Calculated properties

ZnO(0001) (wurtzite, hydroxylated, 5.6 bridging OH/nm²), surface O atom (bonded to 2 H and Zn; donating an H bond to F, donating an H bond to O; 0.6 Å above the adsorbate-free surface's top heavy atom) beside reacted ClF3 (split into ClF2 (on O and Zn) and F (on Zn)), coverage 0.92 per nm² by r²SCAN+rVV10 (remark: the slab has an unscreened polarization field; other products may be lower) -> shortest bond length O-H 0.97 Å, longest bond length O-H 1.00 Å, bond length O-Zn 2.04 Å, hydrogen-bond length from H to its acceptor (donated to F) 1.75 Å, hydrogen-bond length from H to its acceptor (donated to O) 1.64 Å
clean Si0.5Ge0.5(100)-p(2×2) with buckled dimers, O atom (bonded to 2 H, and to Si of the surface) of intact adsorbed H2O, coverage 0.82 per nm² by r²SCAN+rVV10 (remark: one random arrangement of the alloy) -> shortest bond length O-H 0.97 Å, longest bond length O-H 0.98 Å, bond length O-Si (to the surface) 1.97 Å, height above the adsorbate-free surface's top heavy atom 1.1 Å